Simulation summary

formula; space group; case; theory; remark; total net spin on chlorine atoms [electrons]; total net spin on oxygen atoms [electrons]; total net spin on scandium atoms [electrons]; total net spin on zirconium atoms [electrons]
monoclinic zirconium dioxide; P21/c; complex of a substitutional Cl impurity at the O site and a substitutional Sc impurity at the Zr site, +1 charge state, spin-1/2, at the O site with 3 Zr neighbors at an average distance of 2.09 Å, near-C1 symmetry; r2SCAN on HSE06 geometries; this charge is never the stable one; 0.13; 0.89; -0.01; -0.01